hexagonal Si₂Ta (P6₂22), O interstitial migration, (001) in-plane diffusion, highest-lying saddle configuration, oxygen neighboured by 2 Si and 1 Ta by r²SCAN -> energy ħω of the lower of the two O modes transverse to the diffusion path (frozen lattice) 72 meV, higher vibrational energy ħω of O perpendicular to the migration path (host atoms fixed) 77 meV